At the r²SCAN level, Ba₄MgZn₃ (P4/mmm, #123) shows a wavelength (dip in reflectance) of 670 nm and a reflectance (dip in reflectance) of 47 %.

According to r2SCAN+rVV10, BaMgSb₂ (P4/nmm, #129) has a wavelength (dip in reflectance) of 650 nm and a reflectance (dip in reflectance) of 19 %.